Simulation summary

Cu2Al2Se3Te [C2, #5] was studied in DFT-HSE06, where its calculated VBM–CBM gap equals 1.96 eV.
HfTa2Si6 [C222] (+2.4% biaxial strain in the (010) plane) was studied in WC, where its calculated VBM–CBM gap equals 0.00 eV.
InAlPSb [Pmm2, #25] (+3% shear strain between [010] and [100]) was studied in DFT-HSE06, where its calculated VBM–CBM gap equals 0.73 eV.
Ge4STe3 [Pm] was studied in DFT-HSE06 (remark: doubtful), where its calculated VBM–CBM gap equals 0.37 eV.
As measured, KTaO3 (Pm-3m) has a band gap of 3.5 eV (perovskite, approximate). cubic KTaO3 was studied in HSE06@PBE, where its calculated VBM–CBM gap equals 3.89 eV.
In the lab, KTa0.5Nb0.5O3 (alloy) at ambient pressure shows a band gap of 3.6 eV. K2TaNbO6 [P4/mmm] (at 2 GPa) was studied in HSE06@PBE, where its calculated VBM–CBM gap equals 3.51 eV.
Experimentally, CuCl (F-43m) has a band gap of 3.42 eV (single crystal, direct). Within HSEsol, wurtzite CuCl [P6_3mc, #186] is found to have a calculated VBM–CBM gap of 2.32 eV.
Na2KSe3 [Amm2, #38] was studied in HSE06@PBE, where its calculated VBM–CBM gap equals 1.11 eV.
Ga2AlP3 [P3m1, #156] (+1.2% biaxial strain in the (0001) plane) was studied in PBE0@PBE, where its calculated VBM–CBM gap equals 2.80 eV.
Within DFT-PBE, RuCoAl2 [P4/mmm] (+1% uniaxial strain along [110]) is found to have a calculated VBM–CBM gap of 0.00 eV.
SnHf2SiO8 [Immm] was studied in PBE0@PBE, where its calculated VBM–CBM gap equals 4.67 eV.
GaAl2P3 [P3m1, #156] was studied in HSE06@PBE, where its calculated VBM–CBM gap equals 2.26 eV.